Crystal, Case, Method, Remark, Result
(CH3)2NNH2 adsorbed on the N-terminated (10-11) surface of ε-TaN, -, optB88-vdW//rev-vdW-DF2, the same calculation in rev-vdW-DF2 missed its lab check, "chemisorption or physisorption energy (negative if bound) -2.14 eV; formation energy taking CH4(g), NH3(g) and H2(g) as reference states 1.24 eV"
CH3CH2NHCH3 on Ni(111), -, r2SCAN+rVV10//rev-vdW-DF2, the same calculation in rev-vdW-DF2 missed its lab check, "chemisorption or physisorption energy (negative if bound) -1.34 eV; formation energy taking CH4(g), NH3(g) and H2(g) as reference states 1.39 eV"
SiCl4 adsorbed on α-cristobalite SiO2(101) with 4.9 NH2 per nm², "non-dissociative adsorption, θ = 0.61 nm⁻²", ωB97M-V//r2SCAN+rVV10, "not checked against measurements; the surface is metastable, as it has a lower form", "E_slab+ads − E_slab − E_ads,free -0.54 eV"
SiCl3OC(CH3)(CHC(CH3)(O)) on CoSi(100) terminated by both Co and Si, -, rev-vdW-DF2, "this method missed its lab check; a lower, chelated state may have been missed", "chemisorption or physisorption energy (negative if bound) -2.15 eV; formation energy relative to CH4(g), H2O(g), SiH4(g), HCl(g) and H2(g) 0.36 eV"